Formula, System, Method, Remark, Potential energy referenced to the undisturbed surface and a distant projectile [eV]
pristine monoclinic HfO2(-111), "one impact of a neutral 5 eV Cl atom, normal incidence, impact line 0.80 Å from an O atom 1.2 Å below the top and 1.59 Å from a Hf atom 1.2 Å below the top, slab at 0 K, at peak force on the projectile", r²SCAN, "not checked against measurements; one trajectory, not a mean", 2.97
H-passivated Si(111) (one H per top Si) after 5.2 per nm² of H-to-F exchange, "one impact of a neutral 25 eV Ar atom, at the instant of maximum force on the projectile, normal incidence onto a 0 K slab, aimed 0.1 Å from the highest Si, flight line 0.10 Å from H (1.5 Å above the top) and 0.10 Å from Si (at the top)", r²SCAN, "not checked against measurements; one trajectory, not a mean", 7.43
bare W(100) surface, "one impact of a neutral 25 eV He atom, 0° incidence along the surface normal, b = 1.45 Å and b = 1.70 Å for two top-layer W atoms, T_s = 0 K, when the projectile feels the largest force", r²SCAN, "not checked against measurements; one trajectory, not a mean", 19.35
chlorine-terminated Si0.5Ge0.5 (100) in the 2×1 reconstruction with singly capped dimer atoms, "one impact of a neutral 15 eV Ar atom, normally incident, offset 0.1 Å from the centre of the widest interatomic gap at the top, straight-line path 1.85 Å from one Ge 1.2 Å below the top and 0.23 Å from a second Ge 2.5 Å below the top, T_s = 0 K, at maximum projectile force", r²SCAN+rVV10 on r²SCAN geometries, "not checked against measurements; one trajectory, not a mean", 10.96